According to GFN1-xTB (tight binding), ZrMoS₅ (I4mm) has a mean atomic volume of 34.1 Å³ per atom.